First-principles data

- gallium nitride (GaN), Li incorporated on the Ga sublattice complexed with Ca incorporated on the Ga sublattice (Li_Ga–Ca_Ga): HSE06 (remark: the host may rearrange around Ca_Ga–Li_Ga(0)) pairing energy (energy cost of separating the pair) for neutral pair from neutral constituents 1.66 eV
- Mg3WO6 (R-3, rhombohedral), N incorporated on the O sublattice (N_O), 18f site at (0.02, 0.19, 0.89), most favorable growth conditions for the defect: r²SCAN with HSE06 band edges (remark: further charges may be stable) formation energy with the Fermi level at midgap 2.43 eV
- Ru2TiGe (Fm-3m, cubic), (111)-oriented surface, top layer a half layer of Ru, then Ge: r²SCAN WF 4.56 eV
- Zn4(P2S6)3 (C2/m, monoclinic), S monovacancy (V_S), Wyckoff position 4i (0.4, 0, 0.12): DD-RSH-CAM (remark: further charges may be stable; From another starting structure this defect rearranged the whole cell, so a lower form exists, its energies are upper limits, and its levels may be wrong) (0/2-) level relative to the valence band maximum 2.80 eV, (0/2-) level's depth below the conduction band minimum 0.72 eV
- Ti6In2N (I4/mmm, tetragonal), (110)-oriented surface, top layer Ti2In2, then Ti4N: r²SCAN WF 4.16 eV
- Li5TaO5 (C2/m, monoclinic), Li monovacancy (V_Li), Wyckoff position 2a (0, 0, 0): r²SCAN with HSE06 band edges (0/-) level relative to the valence band maximum 1.44 eV, (0/-) level's depth below the conduction band minimum 3.93 eV
- Sr2AlGeP (P21/m), Al vacancy: HSE06 (+/0) level relative to the valence band maximum 0.67 eV, (+/0) level's depth below the conduction band minimum 0.02 eV
- SrMgPd (Pnma, orthorhombic), (101)-oriented surface, top layer SrPd, then Sr: r²SCAN directionally averaged tensile surface stress 0.9 N/m
- Sc3Pd12Sn (P4/mmm, tetragonal), neutral Sn monovacancy (V_Sn), Sn-rich conditions: r²SCAN energy of formation 3.22 eV
- GeAs4Se8 (F-43m), neutral As vacancy, As-rich: r²SCAN+rVV10 energy of formation 1.60 eV
- GdTl3 (Pm-3m, cubic), (110)-oriented surface, top layer a half layer of Tl, then GdTl: r²SCAN outward relaxation of surface Tl atoms relative to the slab center -0.04 Å
- zircon-type hafnium silicate, diffusion of interstitial Al, charge state +1: HSE06 (remark: this method missed its lab check) migration energy Em for 3D transport 1.82 eV
- (Ag0.625Cu0.375)2CdGeS4 (Pmn21, orthorhombic), random substitutional alloy: HSE06 calculated energy band gap 1.62 eV
- Cu3Al (Pmmn), Al and Cu on each other's sites, charge: 0: r²SCAN swap energy ΔE_swap for two nearby atoms 0.52 eV
- hexagonal La2O3 (P-3m1), F on O's site: HSE06 (remark: a level of F_O(0) may be missing) metastable (+/0) level relative to the valence band maximum 5.02 eV, metastable (+/0) level's depth below the conduction band minimum 0.29 eV, metastable (0/-) level relative to the valence band maximum 5.02 eV, metastable (0/-) level's depth below the conduction band minimum 0.28 eV
- La3NbO4Se2F2 (Pnma, orthorhombic), F monovacancy (V_F), Wyckoff 4c, x = 0.06, y = 0.25, z = 0.83, in the chemical potential limit that most favors the defect: r²SCAN with HSE06 band edges (remark: further charges may be stable; By its imaginary polar vibration the perfect crystal would distort at 0 K, and these numbers are for the undistorted form) defect formation energy at the valence band maximum (q = +1) -0.88 eV, defect formation energy at the valence band maximum (q = 0) 1.26 eV
- HZO (HfZrO4) (Pc, monoclinic), Sc incorporated on the Hf sublattice complexed with La incorporated on the Hf sublattice (Sc_Hf–La_Hf), ordered mixed crystal: HSE06 total magnetization for charge state q = -2 0 μ_B
- MnP-type PdSi (Pnma), dilute Rh solute: r²SCAN (remark: it replaces Pd; with a chemical potential of -1.02 eV for the replaced atom) enthalpy of dissolution of the solute from its elemental form -1.89 eV
- CsAgO (I4/mmm, tetragonal), Cl incorporated on the O sublattice (Cl_O), at the defect's most favorable μ limit: r²SCAN+rVV10 with HSE06 band edges defect formation energy at the valence band maximum (q = +1) 1.18 eV
- scheelite-type barium tungstate, Cl incorporated on the O sublattice (Cl_O): r²SCAN with HSE06 band edges number of unpaired electrons (q = +1) 0.00, number of unpaired electrons (q = 0) 1, number of unpaired electrons (q = -1) 0.00
- niobium pentoxide (Nb2O5) (C2, monoclinic), (001)-oriented surface, top layer O, then Nb: r²SCAN outward relaxation of surface O atoms relative to the slab center -0.23 Å
- NaZnPO4 (P21/c), O vacancy, site 4e at 0.31 0.64 0.09, in the growth that favours it most: r²SCAN with HSE06 band edges (remark: further charges may be stable) formation energy with the Fermi level at midgap 1.30 eV
- SrNiN (Pnma, orthorhombic), neutral N monovacancy (V_N), N-rich growth conditions, 4c site at fractional coordinates (0.24, 0.25, 0.31): r²SCAN energy of formation 2.57 eV
- Mg3WN4 (Pmn21), C on N's site, site 4b at 0.23 0.68 0.6, in the growth that favours it most: r²SCAN with HSE06 band edges defect formation energy at the valence band maximum (q = +1) 1.47 eV, defect formation energy at the valence band maximum (q = 0) 2.38 eV, defect formation energy at the valence band maximum (q = -1) 4.20 eV
- Ba2La2CoTe2O12 (R-3, rhombohedral), (01-15)-oriented surface, top layer O (out of TeO3), then LaO2, Ba, O, TeO2 (out of TeO3), Co, TeO3, O, Ba, LaO2, LaO2, Ba, O, TeO3 and Co: r²SCAN+U Co magnetic moment (topmost sites, within atomic spheres) 2.46 μ_B
- SrGa2As2 (P2/m, monoclinic), Ge incorporated on the As sublattice (Ge_As), 2m site at (0.45, 0, 0.25): HSE06 (0/-) level relative to the valence band maximum 0.01 eV, (0/-) level's depth below the conduction band minimum 0.81 eV
- lanthanum calcium oxyborate (Ca4LaO(BO3)3) (Cm, monoclinic), interstitial O (O_i): HSE06 (+/0) level relative to the valence band maximum 0.31 eV, (+/0) level's depth below the conduction band minimum 5.75 eV, (0/2-) level relative to the valence band maximum 2.47 eV, (0/2-) level's depth below the conduction band minimum 3.59 eV
- Be2Sn2As3P (C2, monoclinic), Pm incorporated on the Sn sublattice (Pm_Sn), at the defect's most favorable μ limit: r²SCAN with HSE06 band edges formation energy with the Fermi level at midgap 2.29 eV
- thallium zinc phosphate (TlZnPO4) (P21, monoclinic), (100)-oriented surface, top layer Tl, then O: r²SCAN height of occupied surface states above the valence-band maximum (VBM) 0.12 eV, directionally averaged tensile surface stress 1.2 N/m
- InTeI (P21/c, monoclinic), (100)-oriented surface, top layer I, then Te, from the bulk band edges: r²SCAN+rVV10 E_vac − E_VBM 6.22 eV
- BiMgVO5 (P21/c), Pm on Bi's site, in the growth that favours it most: r²SCAN with HSE06 band edges (remark: further charges may be stable) formation energy with the Fermi level at midgap 0.81 eV
- half-Heusler DyPtSb, Pt monovacancy (V_Pt), at the defect's most favorable μ limit: r²SCAN with HSE06 band edges formation energy with the Fermi level at midgap 0.48 eV